{"compound": "(21-30) TmCuSn surface", "space_group": "P63/mmc, hexagonal", "system": "terminated by Cu (out of CuSn), with Sn (out of CuSn) and 2 Tm beneath", "method": "r2SCAN", "E_surf [J/m^2]": 1.48}
{"compound": "(01-15) Th3N4 surface", "space_group": "R-3m, rhombohedral", "system": "N-terminated, with ThN beneath", "method": "r2SCAN", "E_surf [J/m^2]": 1.00}
{"compound": "(111) Ba3TaO6 surface", "space_group": "C2/m, monoclinic", "system": "O-terminated, with O, O and Ba beneath", "method": "r2SCAN", "E_surf [J/m^2]": 0.48}
{"compound": "(100) BaZnAsF surface", "space_group": "P4/nmm, tetragonal", "system": "BaZnAsF-terminated, with BaZnAsF beneath", "method": "r2SCAN", "E_surf [J/m^2]": 0.64}